DFT results

trigonal V4Au2C3 (P-3m1, #164) / DFT-r2SCAN / V/N: 11.4 Å³/atom
rhombohedral TiGeO3 (R-3, #148) / DFT-r2SCAN / V/N: 14.5 Å³/atom
monoclinic K2SeS4 (C2/m, #12) / HSE06+D3 / V/N: 26.3 Å³/atom
Ca3Mg2Ru2Si2 (I4/mmm) / r2SCAN+rVV10 / V/N: 23.6 Å³/atom
CuCr2O7 (P21) / r2SCAN+U+rVV10 / V/N: 14.3 Å³/atom
tetragonal Pt8Ge (I4/mmm, #139) / DFT-r2SCAN / V/N: 15.2 Å³/atom
Ta10C9 (R-3m) / DFT-r2SCAN / V/N: 11.5 Å³/atom
monoclinic ordered InGa0.5Al0.5O3 (Cm, #8) / DFT-r2SCAN / V/N: 12.1 Å³/atom
BaLaBiZnO6 (Pc) / DFT-r2SCAN / V/N: 14.1 Å³/atom
tetragonal LiInHfS4 (P4122, #91) / r2SCAN+rVV10 / V/N: 21.4 Å³/atom
triclinic ZnFe5O9 (P-1, #2) / r2SCAN+U / V/N: 10.1 Å³/atom
GdSnI8O23Cl (P1) / rev-vdW-DF2 / V/N: 16.6 Å³/atom
monoclinic BaBiCl5 (C2/c, #15) / HSEsol / V/N: 35.5 Å³/atom
rhombohedral Ta2FeAl3 (R-3m, #166) / DFT-r2SCAN / V/N: 14.9 Å³/atom
triclinic Rb4GeO3(O2) (P-1, #2) / DFT-HSE06 / V/N: 20.9 Å³/atom
tetragonal Be3CdPo4 (I-42m, #121) / r2SCAN+rVV10 / V/N: 27.8 Å³/atom
orthorhombic NaAgPdCl4 (Pcca, #54) / r2SCAN+rVV10 / V/N: 23.1 Å³/atom
triclinic Eu2B2O5 (P-1, #2) / DFT-r2SCAN / V/N: 13.8 Å³/atom
rhombohedral Rb2BaW2O8 (R-3m, #166) / DFT-r2SCAN / V/N: 18.4 Å³/atom
hexagonal Cs2ZrTi3O9 (P63/m, #176) / r2SCANh / V/N: 17.7 Å³/atom
monoclinic Zr6Al4N3 (C2/m, #12) / DFT-r2SCAN / V/N: 15.7 Å³/atom
Ac4Ti3O12 (I4/mmm) / DFT-r2SCAN / V/N: 13.7 Å³/atom
La16O23(O2) (P1) / DFT-r2SCAN / V/N: 18.1 Å³/atom
NaSr8Cu3(AsO4)7(SO4) (P1) / r2SCAN+U / V/N: 15.4 Å³/atom
rhombohedral TaSe (R-3m, #166) / r2SCAN+D4 / V/N: 21.3 Å³/atom
monoclinic Sr2BiAlO6 (P21/c, #14) / r2SCAN+rVV10 / V/N: 12.4 Å³/atom
tetragonal CaAu3Ga4 (P4/mmm, #123) / r2SCAN+rVV10 / V/N: 19.6 Å³/atom
cubic Ba4Te3 (Pm-3m, #221) / r2SCAN+rVV10 / V/N: 48.2 Å³/atom
rhombohedral ordered Cd0.8Zn0.2S (R3m, #160) / r2SCAN+rVV10 / V/N: 23.9 Å³/atom
orthorhombic VMo2Si6 (C222, #21) / OFR2 / V/N: 13.0 Å³/atom
cubic Ho3BiS6 (Ia-3, #206) / DFT-r2SCAN / V/N: 25.8 Å³/atom
tetragonal ordered MgSn0.5Si0.5P2 (I-4, #82) / r2SCAN+rVV10 / V/N: 22.7 Å³/atom